DFT results

[r²SCAN] MgGa2GeN4 [Pmn21]: mean specific surface energy of the Wulff polyhedron = 1.99 J/m2, dominant facet family's share of the equilibrium crystal shape (ECS) area = 36 %, flatness of the Wulff polyhedron = 1.06